{"formula": "Sn4NiCu", "sg": "R-3m", "xc": "HISS", "density of electronic states g(E) within roughly 0.2 eV on either side of the Fermi level [states/eV per atom]": 0.279}
{"formula": "ZrTi2InB", "sg": "P4/mmm", "xc": "HISS", "density of electronic states g(E) within roughly 0.2 eV on either side of the Fermi level [states/eV per atom]": 0.442}
{"formula": "Sn3Rh5", "sg": "Cmmm", "xc": "N12", "density of electronic states g(E) within roughly 0.2 eV on either side of the Fermi level [states/eV per atom]": 0.592}
{"formula": "ZrRuNiZn", "sg": "Pmmm", "xc": "r²SCAN", "density of electronic states g(E) within roughly 0.2 eV on either side of the Fermi level [states/eV per atom]": 0.199, "average Fermi velocity [10⁵ m/s]": 4.607, "direction-averaged Drude plasma frequency [eV]": 2.942, "bulk resistivity × MFP, directional mean [10⁻¹⁶ Ω m²]": 31.06}